DFT results

According to LDA on r²SCAN+rVV10 geometries, an m-Hf0.5Zr0.5O2 (111) slab in vacuum (P21/c, 3 cation layers) (hafnium and zirconium occupying alternate planes, 4 H2O added to each face of the 49 Å² cell) (remark: the same calculation in r2SCAN+rVV10 missed its lab check) has a surface energy (mean of both faces, relative to the crystal and free H2O at 0 K) of -0.53 J/m2 and an energy change from the bare film (per H2O taken up, negative if favorable) of -1.597 eV. At the PBEsol on r²SCAN+rVV10 geometries level, a freestanding (110)-oriented cubic fluorite CeO2 (Fm-3m) film 8 cation layers thick (2 H2O adsorbed on each surface per 42 Å² cell) (remark: the same calculation in r2SCAN+rVV10 missed its lab check) shows a surface energy (mean of both faces, relative to the crystal and free H2O at 0 K) of 0.38 J/m2 and an energy change from the bare film (per H2O taken up, negative if favorable) of -1.011 eV.